Computed values

r2SCAN+D4 gives a neutral P vacancy (V(P)) (site 1 of 5) in ordered Ga0.4Al0.6P0.5Sb0.5 (P1, #1) (vs. pure elements, 40 atoms/cell) (remark: doubtful: it includes the strain energy of another functional's geometry) a formation energy of 4.06 eV.